Simulation summary

According to r²SCAN+rVV10, ZnSnSbAs (space group #160) has a Zn root mean square displacement (1D RMSD) at 298 K of 0.124 Å, a Sn root mean square displacement (1D RMSD) at 298 K of 0.116 Å, a Sb root mean square displacement (1D RMSD) at 298 K of 0.113 Å and an As root mean square displacement (1D RMSD) at 298 K of 0.110 Å.
According to r²SCAN+rVV10, InGeAsS (space group P3m1) has an In root mean square displacement (1D RMSD) at 298 K of 0.120 Å, a Ge root mean square displacement (1D RMSD) at 298 K of 0.112 Å, an As root mean square displacement (1D RMSD) at 298 K of 0.110 Å and a S root mean square displacement (1D RMSD) at 298 K of 0.120 Å.
At the r²SCAN+rVV10 level, BaAg2ZrS4 (space group #23) shows an Ag root mean square displacement (1D RMSD) at 298 K of 0.171 Å, a Ba root mean square displacement (1D RMSD) at 298 K of 0.124 Å, a Zr root mean square displacement (1D RMSD) at 298 K of 0.116 Å and a S root mean square displacement (1D RMSD) at 298 K of 0.129 Å.
According to r2SCAN meta-GGA, YScGe2O7 (space group #5) has an Y root mean square displacement (1D RMSD) at 298 K of 0.079 Å, a Sc root mean square displacement (1D RMSD) at 298 K of 0.070 Å, a Ge root mean square displacement (1D RMSD) at 298 K of 0.068 Å and an O root mean square displacement (1D RMSD) at 298 K of 0.099 Å.